{"compound": "γ-Sr₂GeSe₄", "method": "a learned potential, on slabs that it relaxed and DFT didn't", "⟨γ⟩_Wulff (MLIP-relaxed slabs, not DFT-relaxed) [J/m^2]": 0.52, "fractional contribution of the dominant facet family to the Wulff surface area, using MLFF-relaxed rather than DFT-relaxed slabs [%]": 42, "flatness of the Wulff polyhedron based on surface slabs relaxed only with a machine-learned force field": 1, "Wulff shape elongation (MLIP-relaxed slabs, no DFT relaxation)": 1.19, "Wulff shape sphericity (MLIP-relaxed slabs, no DFT relaxation)": 0.91}